Simulation summary

formula; system; theory; remark; desorption energy of the etch product [eV]
MgCl2(10-14); reaction MgBr* + Cl* → Mg vacancy + MgClBr(g) at a top Mg atom (originally bonded to 5 Cl), 1.56 nm² cell; rev-vdW-DF2//r²SCAN+rVV10; not checked against measurements; 2.98